Computed values

LDA run on mercury zinc telluride (Hg3Zn4Te7) (I-4m2) finished: formation energy = -0.27 eV per atom
r2SCAN run on hafnium zirconium niobium silicide (HfZrNb2Si2) (I4mm) finished: density of states within about 0.2 eV of the Fermi level = 0.465 states/eV per atom